DFT results

Crystal  Space group  Theory  Result
Mg4MoRh5  P4/mmm  DFT (r2SCAN)  R at λ = 450 nm 53 %; R at λ = 550 nm 58 %; R at λ = 633 nm 59 %; R at λ = 650 nm 59 %
MgRuSi  Pnma  DFT (r2SCAN)  single-crystal elastic constant C11 225 GPa; single-crystal elastic constant C12 77.0 GPa; single-crystal elastic constant C13 93.7 GPa; single-crystal elastic constant C22 235 GPa; single-crystal elastic constant C23 139 GPa; single-crystal elastic constant C33 233 GPa
Nb12PdAl3  Pmmm  DFT (r2SCAN)  mean net atomic charge of Nb from Bader analysis 0.19 e; mean net atomic charge of Pd from Bader analysis -1.56 e; mean net atomic charge of Al from Bader analysis -0.24 e
Cs3CoBr5  I4/mcm  hybrid DFT (HSE06)  largest magnitude of the magnetisation integrated over one Co-centred atomic sphere 2.60 Bohr magnetons
AsIn2Sb  P-4m2  r2SCAN+rVV10  zz component of the In electric-field-gradient tensor in its principal axis system -0.96 ×10²¹ V/m²; EFG asymmetry parameter η at the In site 0.27; modulus of the indium nuclear quadrupole coupling e²Qq/h 18.0 MHz; frequency of the uppermost In NQR line 2.98 MHz; zz component of the Sb electric-field-gradient tensor in its principal axis system 3.89 ×10²¹ V/m²; EFG asymmetry parameter η at the Sb site 0.00
Na3O4U  I4/mmm  r2SCAN+U  magnitude of m_s(U) with SOC 0.78 Bohr magnetons
Al4Ni5V  P4/mmm  DFT (r2SCAN)  zz component of the V electric-field-gradient tensor in its principal axis system 0.63 ×10²¹ V/m²; EFG asymmetry parameter η at the V site 0.00; modulus of the vanadium nuclear quadrupole coupling e²Qq/h 0.797 MHz; frequency of the uppermost V NQR line 0.171 MHz
Fe2TiO5  C2/c  r2SCAN+U  maximum sphere-projected spin moment 3.84 Bohr magnetons; ΔE (lowest non-altermagnetic order minus lowest altermagnetic order) -18 meV per magnetic atom